{"formula": "second intermediate in the aqueous cleavage of the Si-Si bond of SiH(OSiH3)(SiH3)-SiH3 (a cluster model of silicon's native oxide) by OH⁻ with N(CH3)4⁺", "case": "3 further explicit waters, etchant at 1 mol/L, its parts already together, associative path; at this point: with the bond broken and a new group on the center", "xc": "ωB97M-V/SMD//B3LYP-D4", "IAO charge on the central Si atom [e]": 1.19, "IAO partial charge of the leaving silicon atom [e]": -0.25}
{"formula": "third transition state in the aqueous cleavage of the Si-Si bond of Si(OH)3-SiF3 (a cluster model of silicon) by HF", "case": "3 further explicit waters, etchant at 1 mol/L, associative path; at this point: H transfer", "xc": "ωB97M-V/SMD//B3LYP-D4", "IAO charge on the central Si atom [e]": 2.01, "IAO partial charge of the leaving silicon atom [e]": 1.30}
{"formula": "the second intermediate in the aqueous cleavage of the Si-Ge bond of Si(GeH3)(OH)2-GeH3 (a cluster model of SiGe) by HF", "case": "6 further explicit waters, etchant at 1 mol/L, associative path; at this point: with the bond broken and a new group on the center", "xc": "ωB97M-V/SMD//B3LYP-D4", "IAO charge on the central Si atom [e]": 1.61, "IAO partial charge of the leaving germanium atom [e]": -0.35, "Wiberg bond index of the newly formed Si–F bond": 0.62}
{"formula": "second intermediate in the aqueous cleavage of the Si-Sb bond of SiH2(OH)-SbH2 (a cluster model of antimony-doped silicon) by NH2O⁻", "case": "3 further explicit waters, etchant at 1 mol/L, associative path; at this point: with the bond broken and a new group on the center", "xc": "ωB97M-V/SMD//B3LYP-D4", "IAO charge on the central Si atom [e]": 1.37, "IAO partial charge of the leaving antimony atom [e]": -0.59}